Calculated properties

1. Y3Ni2Si2 (Immm), (100) surface, 4.0 Å film: DFT-r2SCAN ⟨d$_{NN}$⟩ 2.493 angstrom, film thickness t from the outermost nuclear positions 2.200 angstrom, smallest interatomic separation 2.208 angstrom
2. K2NaBi (P63/mmc), (10-10) surface, 9.8 Å film: DFT-r2SCAN ⟨d$_{NN}$⟩ 3.210 angstrom, film thickness t from the outermost nuclear positions 8.884 angstrom, smallest interatomic separation 2.933 angstrom
3. InRu$_2$Y$_3$ (1 1 0) surface (P4/mmm), 9.7 Å film: DFT-r2SCAN ⟨d$_{NN}$⟩ 2.903 angstrom, film thickness t from the outermost nuclear positions 7.596 angstrom, smallest interatomic separation 2.734 angstrom
4. BiSc$_3$Te$_2$ (1 1 0) surface (I4/mmm), 11.7 Å film: DFT-r2SCAN ⟨d$_{NN}$⟩ 2.900 angstrom, film thickness t from the outermost nuclear positions 9.641 angstrom, smallest interatomic separation 2.832 angstrom
5. B$_5$PAs$_2$Sb$_2$ (0 1 0) surface (Imm2), 6.9 Å film: DFT-r2SCAN ⟨d$_{NN}$⟩ 2.053 angstrom, film thickness t from the outermost nuclear positions 6.262 angstrom, smallest interatomic separation 1.888 angstrom
6. Co$_2$P$_2$O$_7$ (0 1 0) surface (P2$_1$/c), 4.8 Å film: DFT-HSE06 (remark: not the ground state) ⟨d$_{NN}$⟩ 1.621 angstrom, film thickness t from the outermost nuclear positions 3.880 angstrom, smallest interatomic separation 1.516 angstrom
7. zinc-blende BP (1 1 0) surface (F-43m), 14.4 Å film: DFT-r2SCAN ⟨d$_{NN}$⟩ 1.939 angstrom, film thickness t from the outermost nuclear positions 13.09 angstrom, smallest interatomic separation 1.890 angstrom
8. orthorhombic FeLuO$_3$ (0 0 1) surface, 10.1 Å film: DFT-HSE06 ⟨d$_{NN}$⟩ 2.001 angstrom, film thickness t from the outermost nuclear positions 9.551 angstrom, smallest interatomic separation 1.871 angstrom